A neutral Pd vacancy (site 1 of 4) in monoclinic AuCa3Pd8 (Cm, monoclinic) (36-atom cell, from the pure elements) was studied in PET-OMAD-S (machine-learned potential), where its formation energy equals 1.22 eV.

A neutral Sn antisite on the W site in monoclinic S7SeSn2W2 (Cm, monoclinic) (36-atom cell) was studied in HISS, where its density of states within about 0.4 eV of the Fermi level equals 0.183 states/eV per atom.

Within PET-MAD-S 1.6 (machine-learned potential), tetragonal SnTiV (001) (I4/mmm, tetragonal) (21.4 Å film) is found to have a surface energy of 1.16 J/m2.

Within BEEF-vdW, the (010) surface of YSc2Hf3N6 (C2/m) (14.4 Å film) is found to have a work function of 3.10 eV.